{"compound": "ordered LaP0.2Sb0.8", "space_group": "I4/mmm", "method": "HSE06", "theoretical E_gap [eV]": 0.0}